Computed values

Calculations on parallel-stacked bilayer H-MoTe2 (AbA BcB) (under a vertical pressure of 8 GPa, sites lettered from the bottom, anions in capitals) with HSE06 on r2SCAN+rVV10 geometries (remark: not checked against measurements) yield a VB splitting at K (top two bands) of 186 meV and a mean on-site electrostatic potential of the top layer with respect to that of the bottom layer of -135.2 mV.